First-principles data

Calculations on the MnNb2Si2 (100) surface (space group P4/mbm) (12.6 Å thick film) with BEEF-vdW (remark: not the ground state; doubtful: it includes the strain energy of another functional's geometry) yield a surface energy of 2.7 J/m².